AuRh3B in R-3m / r2SCAN / imaginary part of the interband dielectric function at 3 eV 10 / imaginary part of the interband dielectric function at 5 eV 7.7